First-principles data

| crystal | space group | method | bulk elastic modulus [GPa] |
|---|---|---|---|
| ordered CdSe₀.₂₅S₀.₇₅ | P4̄3m | PBEsol | 59 |
| Ge₂Ni₃PdSi₂ | Pm | PBE | 143 |
| In3AsP2 | Cc | PET-OMat-S (machine-learned potential) | 54 |
| P₃SY₄ | Pm3̄m | SevenNet-0 (machine-learned potential) | 92 |